First-principles data

Q: What does RPBE//r²SCAN+rVV10 give for the reaction GeCl3* + H* → GeCl2* + HCl(g) (elimination from an adsorbed fragment; the group's Cl leaves with the other site's H) at two bonded surface atoms (Ge-GeCl3 and Ge-H) on otherwise H-covered Ge(110) (1.36 nm² cell) (remark: not checked against measurements)?
A: The activation energy E$_{a}$ is 1.53 eV, the reverse activation barrier measured from the adsorbed final state is 0.08 eV and the overall activation energy, largest rise from any state to a later one, with desorption included is 1.53 eV.

Task: estimate the HSE06-D3(BJ)//r²SCAN+rVV10 result for the reaction Ga-O-H* + SiH3(NiPr2) → Ga-O-SiH3* + HNiPr2 (next cycle's ligand exchange; following O-H* + GaMe3 → O-GaMe2* + CH4 and then O-GaMe2* + H2O → O-GaMe(OH)* + CH4 and then O-GaMe(OH)* + H2O → O-Ga(OH)2* + CH4; the grafted Ga is bonded to one O and one OH of the surface) on (101) face of α-cristobalite (SiO$_{2}$) bearing 4.9 single silanols (≡Si–OH) per square nanometre (1.63 nm² cell) (remark: r2SCAN+rVV10 missed its lab check on barriers; a barrierless path may exist; the reference surface relaxed to a lower form; the starting fragment isn't quite the equation's).
Answer: forward barrier relative to an intermediate 0.82 eV, barrier height measured from the separated reactants -0.21 eV, E(TS) − E(adsorbed products) 0.80 eV and overall activation energy (maximum energy increase from any state to any later state, including desorption) 0.82 eV

Q: What does RPBE//r²SCAN+rVV10 give for the reaction B2H6 → H* + B2H5* (dissociative adsorption) on bare TiN(100) (1.16 nm² cell) (remark: r2SCAN+rVV10 missed its lab check on barriers; a lower path may exist)?
A: The barrier height referenced to the adsorbed state is 1.60 eV, the E$_{TS}$ − E(separated reactants) is 1.81 eV, the reverse barrier is 0.43 eV and the E$_{a}$,overall (largest energy increase from any state to a later one) is 1.81 eV.

Q: What does HSE06-D3(BJ)//r²SCAN+rVV10 with a CCSD(T) cluster correction give for the etch step (*Si)2SiI2 + I(g) → (*Si)SiI3 + *Si• (I• breaking the Si-Si back bond; once the site has reacted with 1 HI) on Si(100)-(2×1), with one H on each dimer atom (1.18 nm² cell) (remark: this method missed its lab check on barriers; a barrierless path may exist; a structure isn't fully relaxed; its electronic state is in doubt; semilocal DFT tends to lower or remove radicals' barriers)?
A: The E(TS) − E(adsorbed state) is 0.35 eV and the reverse barrier is 0.53 eV.

Q: What does RPBE//r²SCAN+rVV10 give for the ligand transfer O* + CF4 → O-CF3* + F*, which hands F to a top Mg atom (originally bonded to 5 O) on clean MgO(100) slab (1.41 nm² cell) (remark: not checked against measurements)?
A: The E(TS) − E(adsorbed state) is 2.58 eV, the E$_{TS}$ − E$_{separated}$ reactants is 2.75 eV, the reverse barrier is 2.67 eV and the E$_{a}$,overall (largest rise from any state to a later one) is 2.75 eV.

Task: estimate the r²SCAN on r²SCAN+rVV10 geometries result for the reaction Si-O + HBr → Si-Br + H-O of one molecule with one Si-O bond in amorphous Si-O-C network in which 9% of the atoms are C and none are H (model stoichiometry Si$_{42}$C$_{10}$O$_{64}$) (at the bond with the lowest transition state found) (remark: barely checked against measurements; the glass is a bond-switching model; probably about 0.2 eV too low, to judge by coupled cluster on molecules).
Answer: activation energy relative to the molecule's lowest-energy state next to the bond 0.51 eV

Q: What does r²SCAN on r²SCAN+rVV10 geometries give for the reaction Si-Si + H2S → Si-SH + H-Si of one molecule with one Si-Si bond in hydrogenated amorphous silicon, with 10% H (modelled as H12Si108) (at one 2.29 Å bond picked as typical, with the attacked Si bonded to 1 H and 3 Si, and the leaving Si to 4 Si at angles of 103°, 113° and 123° to the bond) (remark: barely checked against measurements; a learned potential made the glass; probably about 0.2 eV too low, to judge by coupled cluster on molecules; the attacked bond doesn't fully break)?
A: The activation energy relative to the molecule's lowest-energy state next to the bond is 1.46 eV.

Task: estimate the ωB97M-V//r²SCAN+rVV10 result for the reaction B(CH3)3(g) → B(CH3)2* + CH3* (dissociative adsorption) at the two atoms of one dimer (bare C and bare C) on diamond(001)-2×1, otherwise covered with H (1.01 nm² cell) (remark: r2SCAN+rVV10 missed its lab check on barriers).
Answer: barrier height referenced to the adsorbed state 0.66 eV, E$_{TS}$ − E(separated reactants) 0.19 eV, reverse barrier 2.77 eV and E$_{a}$,overall (largest energy increase from any state to a later one) 0.66 eV

Task: estimate the RPBE//r²SCAN+rVV10 result for the reaction N-Zr(NMe2)3* + NH3 + NH3 → N-Zr(NH2)(NMe2)2* + HNMe2 + NH3 (co-reactant's ligand exchange; following N-H* + Zr(NMe2)4 → N-Zr(NMe2)3* + HNMe2; the grafted Zr is bonded to one NH and one NH2 of the surface) on β-phase Si$_{3}$N$_{4}$(0001) at coverages of 6.0 NH$_{2}$ nm⁻² and 6.0 NH nm⁻² (1.50 nm² cell) (remark: r2SCAN+rVV10 missed its lab check on barriers).
Answer: E$_{act}$ (adsorbed reactants → TS) 1.10 eV, barrier height measured from the separated reactants 0.81 eV, E(TS) − E(adsorbed products) 0.73 eV and overall activation energy (maximum energy increase from any state to any later state, including desorption) 1.10 eV

Q: What does r²SCAN+rVV10 give for the etch step SOCl2(g) → Cl (on 1 Si) + SOCl (on 1 Ge) (SOCl2 breaking its S-Cl bond) on clean Si$_{0.5}$Ge$_{0.5}$(100)-p(2×2) with buckled dimers (1.22 nm² cell) (remark: not checked against measurements; no saddle was found; one random arrangement of the alloy; the barrier from the intact adsorbed state is unknown)?
A: The forward barrier from the starting geometry of the path is 0.00 eV.

Q: What does rev-vdW-DF2//r²SCAN+rVV10 give for the etch step *Al + *OH + HF(g) → *Al-F + H2O(g) (HF turning OH into H2O; once the site has reacted with 1 HF) on bare α-Al$_{2}$O$_{3}$(1$\bar{1}$02) slab (1.22 nm² cell) (remark: not checked against measurements; a lower path may exist)?
A: The E$_{act}$ (adsorbed reactants → TS) is 1.00 eV, the energy of the transition state with respect to the infinitely separated reactants is -0.33 eV and the E(TS) − E(adsorbed products) is 0.25 eV.

Task: estimate the RPBE//r²SCAN+rVV10 result for the reaction ZnEt* → Zn* + Et* (further dissociation; following ZnEt2 → ZnEt* + Et*; the grafted Zn is bonded to one O of the surface) on clean w-ZnO(10$\bar{1}$0) (1.34 nm² cell) (remark: not checked against measurements; a lower path may exist).
Answer: activation energy E$_{a}$ 1.93 eV and reverse barrier 0.15 eV

Q: What does ωB97M-V//r²SCAN+rVV10 give for the reaction Zn(C2H5)2(g) → ZnC2H5* + C2H5* (dissociative adsorption; ZnC2H5 goes to the As atom and C2H5 to the Ga atom) at two top atoms that face each other across a trough (bare Ga and bare As) on bare GaAs(110) (1.35 nm² cell) (remark: r2SCAN+rVV10 missed its lab check on barriers)?
A: The barrier height referenced to the adsorbed state is 0.12 eV, the E$_{TS}$ − E(separated reactants) is -0.86 eV, the reverse barrier is 0.25 eV and the E$_{a}$,overall (largest energy increase from any state to a later one) is 0.12 eV.

Task: estimate the rev-vdW-DF2//r²SCAN+rVV10 result for the reaction GeH4(g) → GeH3* + H* (dissociative adsorption; GeH3 goes to the Al atom and H to the N atom) at two top atoms that face each other across a trough (bare Al and bare N) on bare AlN(10$\bar{1}$0) (1.23 nm² cell) (remark: r2SCAN+rVV10 missed its lab check on barriers).
Answer: barrier height referenced to the adsorbed state 0.32 eV, E$_{TS}$ − E(separated reactants) -0.19 eV and reverse barrier 1.65 eV

Task: estimate the ωB97M-V//r²SCAN+rVV10 result for the reaction O-H* + Ta(NtBu)(NEt2)3 → O-Ta(NtBu)(NEt2)2* + HNEt2 (first ligand exchange) on hydroxylated monoclinic ZrO$_{2}$(001) with 7.5 bridging OH/nm² (1.07 nm² cell) (remark: r2SCAN+rVV10 missed its lab check on barriers; a lower path may exist; crowded by its periodic images).
Answer: barrier height referenced to the adsorbed state 0.38 eV, E$_{TS}$ − E(separated reactants) -1.38 eV and reverse activation barrier measured from the adsorbed final state 0.70 eV

Task: estimate the ωB97M-V//r²SCAN+rVV10 result for the reaction AlMe3 → AlMe2* + Me* (dissociative adsorption) on clean TiO$_{2}$(110) surface of rutile (1.15 nm² cell) (remark: r2SCAN+rVV10 missed its lab check on barriers; a barrierless path may exist; sensitive to the slab's thickness).
Answer: barrier height referenced to the adsorbed state 0.17 eV and E$_{TS}$ − E(separated reactants) -1.48 eV

Q: What does HSE06-D3(BJ)//r²SCAN+rVV10 give for the reaction Sb(CH3)3(g) → Sb(CH3)2* + CH3* (dissociative adsorption) at the two atoms of one dimer (bare As and bare As) on clean InAs(001)-β2(2×4) (the dimer is a top one, 2.96 nm² cell) (remark: r2SCAN+rVV10 missed its lab check on barriers; a higher saddle may lie on the way; the adsorbed state is at another site; the saddle covers only part of the step)?
A: The barrier height referenced to the adsorbed state is 2.80 eV.

Q: What does rev-vdW-DF2//r²SCAN+rVV10 give for the reaction ZnEt* → Zn* + Et* (further dissociation; following ZnEt2 → ZnEt* + Et*; the grafted Zn is bonded to three Pt of the surface) on Pt(111) clean surface (1.07 nm² cell) (remark: not checked against measurements; its electronic state is in doubt)?
A: The activation energy E$_{a}$ is 0.71 eV and the reverse barrier is 0.77 eV.